DFT results

compound, space group, system, functional, "phonon-limited resistivity at 300 K along the best direction in r2SCAN, with any correction for spin-orbit coupling [μΩ cm]", "ratio of the highest to the lowest resistivity by direction in r2SCAN, with any correction for spin-orbit coupling", "phonon-limited resistivity at 77 K by Ziman's formula in r2SCAN, with any correction for spin-orbit coupling [μΩ cm]", "rise of the phonon-limited resistivity with temperature at 300 K in r2SCAN, with any correction for spin-orbit coupling [% per K]", Drude lifetime of the electrons at 300 K [fs], plasma energy in r2SCAN [eV]
YPd5Zn2, I4/mmm, spin-orbit: if heavy, r²SCAN, 12.90, 1.24, 2.65, 0.353, 23.3, 3.77